Calculations on interstitial F in Mo2C in Pbcn (most stable site, F next to 3 Mo and 1 C) with r2SCAN yield a minimum F-Mo distance of 2.01 Å, a minimum F-C distance of 2.59 Å and a d(F–nearest ideal Mo site) of 1.43 Å.